First-principles data

* Ti–Ni pair (neutral atoms, isolated), lowest electronic state found, relative to the separate atoms: scalar-relativistic Hartree-Fock (remark: not checked against measurements) interaction energy (1.1 Å apart) 42.69 eV, interaction energy (1.2 Å apart) 27.64 eV, interaction energy (1.3 Å apart) 18.83 eV, interaction energy (1.4 Å apart) 13.70 eV, interaction energy (1.5 Å apart) 10.53 eV, interaction energy (1.6 Å apart) 8.138 eV
* α-quartz SiO₂, Cᵢ: DD-RSH-CAM (remark: a lower state may be missing; this method missed its lab check) lowest stable charge -2 e
* cubic Dy₂O₃ (space group Ia-3), Moᵢ, with the pure elements as reservoirs: HSE06 hybrid DFT (remark: a lower state may be missing; a hybrid suits this metal reservoir poorly; the guest's 4f shell is frozen; not checked against measurements) formation energy with Fermi level in mid gap 3.22 eV, most stable charge with Fermi level in mid gap 3 e, formation energy with Fermi level at valence band top (charge +5) -7.42 eV, formation energy with Fermi level at valence band top (charge +4) -6.32 eV, formation energy with Fermi level at valence band top (charge +3) -4.99 eV, formation energy with Fermi level at valence band top (charge +2) -2.15 eV
* gas-phase reaction SiCl(CH₃)₃ + HCl → SiCl₂(CH₃)₂ + CH₄: CCSD(T)//ωB97X-D3(BJ) reaction enthalpy at 298 K -98.1 kJ/mol
* sixth transition state in the aqueous cleavage of the Si-N bond of Si(NHSiH3)2(OH)-NHSiH3 (a cluster model of silicon nitride) by water (helped by H3PO4), 3 further explicit waters, etchant at 1 mol/L, associative path; at this point: Si-N breaks: ωB97M-V/SMD//B3LYP-D4 Si-N Wiberg bond order (bond to the leaving group) 0.19, intrinsic atomic orbital charge on the central Si 1.81 e, intrinsic atomic orbital charge on the leaving N -0.97 e
* β-Si3N4 (space group P63/m), As on N's site, charge -1, spin 1/2, on the N site with 3 Si at a mean 1.74 Å, about C1 symmetry, nucleus: Si with 4 N at 1.72 to 1.80 Å and 1 Si at 2.44 Å, 2.44 Å from the atom with the most spin: HSE06 hybrid DFT (remark: this charge is never the stable one) net spin on the atom (in its Voronoi cell) 0.177 electrons, net s spin on the atom (in its PAW sphere) 0.005 electrons, net p spin on the atom (in its PAW sphere) 0.040 electrons, net d spin on the atom (in its PAW sphere) 0.034 electrons
* gaseous RhFCl2, name: dichlorofluororhodium: ωB97X-D3(BJ) harmonic wavenumber (mode 1 of 6 in ascending order) 123 cm-1, harmonic wavenumber (mode 2 of 6 in ascending order) 126 cm-1, harmonic wavenumber (mode 3 of 6 in ascending order) 167 cm-1, harmonic wavenumber (mode 4 of 6 in ascending order) 413 cm-1, harmonic wavenumber (mode 5 of 6 in ascending order) 420 cm-1, harmonic wavenumber (mode 6 of 6 in ascending order) 663 cm-1
* 2×1 dimer-reconstructed (100) face of Si₀.₅Ge₀.₅, with one Cl bonded to each dimer atom, once it has adsorbed 1.6 × 10¹⁴ O cm⁻², removal of one surface atom as SiO(g), 1.23 nm² cell: rev-vdW-DF2//r2SCAN+rVV10 (remark: not checked against measurements; a rebuilt layer, which a real surface needn't reach; an upper bound; one random arrangement of the alloy) removal energy (at the easiest site found, with any ligands taken from the surface) 3.85 eV
* loss of one H atom from adsorbed CH₃ to the Ru(10-15) surface, leaving CH₂* and H*: harmonic transition-state theory on RPBE//rev-vdW-DF2 log10 of the forward rate constant in s⁻¹ (200 °C) 7.1, log10 of the forward rate constant in s⁻¹ (300 °C) 8.1, log10 of the forward rate constant in s⁻¹ (400 °C) 8.8, log10 of the backward rate constant in s⁻¹ (300 °C, per site at unit coverages) 7.9
* ZrO₂:Sr (Pca2₁, 6.25% cation-site substitution, 3.12% of O sites vacant for charge balance), (111) film at 0% biaxial strain, one quasi-random Zr30Sr2O62 cell, single domain, axis 1 the long one and 3 along the polarization as counted from fluorite: DFT-LDA (remark: not checked against measurements) elastic constant C11 359 GPa, elastic constant C22 344 GPa, elastic constant C33 344 GPa, elastic constant C23 119 GPa, elastic constant C13 125 GPa, elastic constant C12 152 GPa
* gaseous TaF5(PMe3), name: pentafluoro(trimethylphosphine)tantalum: ωB97M-V//ωB97X-D3(BJ) root-mean-square radius of the orbital emptied by vertical ionization 2.0 Å
* Pt(CH2CHCH2) adsorbed on Si-terminated PtSi(011) (axes b < a < c): rev-vdW-DF2 net Bader charge on the adsorbate -1.05 e, work function change on adsorption (one adsorbate per 1.58 nm²) -0.41 eV, highest harmonic wavenumber of the adsorbate 3099 cm-1